crystal, space group, case, theory, remark, directionally averaged hole effective mass (harmonic mean) [m_0]
Mg2CdHg2Te5, I-4m2, -1.5% biaxial strain in the (110) plane, DFT (PBE), -, 0.174
Cd5ZnS5Se, "P2, No. 3", -, GLLB-SC, -, 0.370
BiSbS3, "Pmc21, No. 26", -, SCAN, doubtful, 0.648
CuCrO2, "C2/m, No. 12", "+1% biaxial strain in the (001) plane, other dimensions held", DFT (PBEsol), doubtful, 2.920